DFT results

When the H_i–N_i complex in monoclinic HfO2 (space group P21/c) (net spin 0 μB at charge 0 and 1 μB at charge -1) is calculated with HSE06 (remark: one charge is never the lowest (negative U); such energies were too low in their lab check), the vertical photoionisation energy for electron release from charge state -1 is 4.79 eV.